DFT results

With PET-OMat-S (machine-learned potential), we obtain for Mg4La2Zn3Hg (space group Amm2) a highest Γ-point phonon frequency of the simulation cell of 272.2 cm-1.
With DFT (PBEsol), we obtain for orthorhombic PtZrGeSi (space group #31) a min. optical phonon freq. at Γ (imag. as negative) of 55.17 cm-1.
Calculations on cubic Sc3LaS4 (space group #221) ((001) in-plane biaxial strain of +1.5%, no out-of-plane cell relaxation) with DFT (r2SCAN) yield a mean nearest-neighbour (NN) spacing of 2.722 Å, a distance from sulfur to the closest atom in its first coordination shell of 2.722 Å and a distance from sulfur to the furthest atom in its first coordination sphere of 2.763 Å.
With TM, we obtain for cubic GaCo2Ge (space group #225) (+3% (001) biaxial strain) a cell volume per atom of 12.0 A^3/atom.
Calculations on Li2MgZnH6 (space group R3) with r2SCANh yield a cell volume per atom of 8.8 A^3/atom.
Calculations on cubic CuPd7 (space group #225) with GFN1-xTB (tight binding) yield a cell volume per atom of 15.5 A^3/atom.
Calculations on BiAuOSe (space group Cmme) with hybrid DFT (HSE06) yield a ΔEf of -0.56 eV atom⁻¹.
With DFT (r2SCAN), we obtain for trigonal Ni2LaBaP2 (space group #164) (using the BaLaNi2As2 cell parameters) a N(E) within ~0.2 eV of EF of 0.404 states/eV per atom.
Calculations on trigonal Zn2MgSrGe2 (space group #164) with PET-OMAD-S (machine-learned potential) yield a min. optical phonon freq. at Γ (imag. as negative) of 51.70 cm-1.
With r2SCAN+D3(BJ), we obtain for monoclinic Re3S5Te (space group #8) a N(E) within ~0.4 eV of EF of 0.458 states/eV per atom and a highest Γ-point phonon frequency of the simulation cell of 401.2 cm-1.
Calculations on BaSrSc4S4Se4 (space group C222) with hybrid DFT (HSE06) (remark: doubtful: it includes the strain energy of another functional's geometry) yield an excess enthalpy over a mechanical mixture of Cccm BaSc2S2Se2 and Cccm SrSc2S2Se2 of 0.975 meV per atom.
Calculations on monoclinic Hf2VS2Se4 (space group #5) with r2SCAN+rVV10 yield a min. optical phonon freq. at Γ (imag. as negative) of 51.95 cm-1.
With DFT (r2SCAN), we obtain for tetragonal SnCdK2S4 (space group #121) (+1.5% (110) biaxial strain) an elastic strain energy of 2.305 meV per atom and an average in-plane stress (σxx + σyy)/2 (tensile > 0) of 0.940 GPa.
With DFT (LDA), we obtain for tetragonal Sn2Zn4CdMg5 (space group #139) a N(E) within ~0.4 eV of EF of 0.337 states/eV per atom.
Calculations on orthorhombic SrSnO3 (strontium stannate) (space group #74) (shear strain of +2.25% between the [010] and [100] directions) with DFT (r2SCAN) yield an εs of 17.7. Measurements on unstrained SrSnO3 (perovskite, Pnma) find a static permittivity of 18 (ceramic, 293 K, at 1 MHz).
With hybrid DFT (HSE06), we obtain for tetragonal GaInAg2Te4 (space group #82) (remark: without LO-TO splitting) a highest phonon wavenumber at q = 0 (without LO–TO splitting) of 198 cm-1.